Calculated properties

| compound | functional | remark | result |
|---|---|---|---|
| Fm-3m Au(111) on Fm-3m LaTe(100), fit 2 | r²SCAN+rVV10 | - | work of separation W_sep 1.82 J/m2; minimum interfacial distance 2.91 Å; ΔΦ (Au relative to LaTe) 2.50 eV |
| P63mc GaN(11-20) on Pmc21 AlGaN2(100) [wurtzite (11-20)], fit 3 | r²SCAN+rVV10 | - | work of separation W_sep 4.93 J/m2; minimum interfacial distance 1.88 Å; dipole-induced potential shift at the interface 0.331 eV |
| SrO(100)/AgYTe2(001) interface | r²SCAN+rVV10 | - | work of separation W_sep 0.741 J/m2; minimum interfacial distance 2.11 Å; dipole-induced potential shift at the interface -2.64 eV |
| TiN(100)/AuZn(110) interface | r²SCAN+rVV10 | - | work of separation W_sep 1.49 J/m2; minimum interfacial distance 2.23 Å; ΔΦ (TiN relative to AuZn) -2.07 eV |
| monoclinic Ga2O3(100)/Bi2Al4O9(010) interface | r²SCAN+rVV10 | - | work of separation W_sep 0.377 J/m2; minimum interfacial distance 2.07 Å; dipole-induced potential shift at the interface 0.941 eV |
| BP(110)/cubic GaN(110) interface | r²SCAN+rVV10 | - | work of separation W_sep 4.13 J/m2; minimum interfacial distance 1.58 Å; dipole-induced potential shift at the interface 1.38 eV |
| Ir(100)/SrHfO3(010) interface, coincidence cell 3 | r²SCAN+rVV10 | this method failed a lab check: work of separation | work of separation W_sep 1.94 J/m2 |
| CrCl3(0001)/NiCl2(0001) interface | r²SCAN+rVV10 | - | work of separation W_sep 0.236 J/m2; minimum interfacial distance 3.63 Å; dipole-induced potential shift at the interface 0.0132 eV |
| CaF2(111)/trigonal La2O3(0001) interface, coincidence cell 3 | r²SCAN+rVV10 | - | work of separation W_sep 0.554 J/m2; minimum interfacial distance 2.33 Å; dipole-induced potential shift at the interface -0.249 eV |
| Pt(100)/SrTiO3(100) interface, coincidence cell 4 | r²SCAN+rVV10 | this method failed a lab check: work of separation | work of separation W_sep 1.53 J/m2 |
| ZrGe2(010)/NaCl(100) interface | r²SCAN+rVV10 | this method failed a lab check: work of separation | work of separation W_sep 0.919 J/m2 |
| P63/mmc Ti(0001) on I4/mmm KAgO(101) | r²SCAN+rVV10 | this method failed a lab check: work of separation | work of separation W_sep 2.69 J/m2 |
| Cmcm YGe(001) on P63mc AlN(10-10) | r²SCAN+rVV10 | this method failed a lab check: work of separation | work of separation W_sep 1.80 J/m2 |
| KLaO2(0001)/CeO2(111) interface | r²SCAN+rVV10 | - | work of separation W_sep 0.384 J/m2; minimum interfacial distance 3.09 Å; dipole-induced potential shift at the interface -2.31 eV |
| NdSe(100)/Ca2Si(100) interface | r²SCAN+rVV10 | this method failed a lab check: work of separation | work of separation W_sep 0.823 J/m2 |
| ZnO(10-10)/HgCdO2(100) interface | r²SCAN+rVV10 | - | work of separation W_sep 0.936 J/m2; minimum interfacial distance 2.04 Å; dipole-induced potential shift at the interface 0.279 eV |
| R-3m Ba3As2O8(0001) on F-43m AlAs(110) | r²SCAN+rVV10 | - | work of separation W_sep 0.212 J/m2; minimum interfacial distance 3.49 Å; dipole-induced potential shift at the interface -0.245 eV |
| P-31c Ti6O(0001) on F-43m AlSb(111)B | r²SCAN+rVV10 | this method failed a lab check: work of separation | work of separation W_sep 3.10 J/m2 |
| P4132 Nb3Al2C(110) on Fm-3m HgF2(110) | r²SCAN+rVV10 | this method failed a lab check: work of separation | work of separation W_sep 4.36 J/m2 |
| PbSe(100)/CoF2(100) interface | r²SCAN+rVV10 | - | work of separation W_sep 0.316 J/m2; minimum interfacial distance 2.86 Å; dipole-induced potential shift at the interface -0.367 eV |
| LaS(100)/TbAs(100) interface | r²SCAN+rVV10 | - | work of separation W_sep 1.81 J/m2; minimum interfacial distance 2.91 Å; ΔΦ (LaS relative to TbAs) -1.94 eV |
| hexagonal GaN(11-20)/CaNb2O6(100) interface | r²SCAN+rVV10 | - | work of separation W_sep 1.08 J/m2; minimum interfacial distance 2.00 Å; dipole-induced potential shift at the interface 3.30 eV |
| PdCoO2(01-15)/BaTe(100) interface | r²SCAN+rVV10 | this method failed a lab check: work of separation | work of separation W_sep 1.34 J/m2 |
| RbCl(110)/InP(110) interface | r²SCAN+rVV10 | - | work of separation W_sep 0.305 J/m2; minimum interfacial distance 2.57 Å; dipole-induced potential shift at the interface -1.55 eV |